First-principles data

crystal & system & theory & remark & avg. per-solute segregation energy (ref. ground-state site in bulk NiAl, negative = attractive) [eV] \\
\hline
S at the asymmetric 52.2° grain boundary (3 -4 0)/(2 -11 10) (Σ75) in CsCl-type NiAl & lowest arrangement found, 3.25 solute atoms per nm² & DFT-PBEsol & not checked against measurements; the solute changed the boundary's structure & -4.30 \\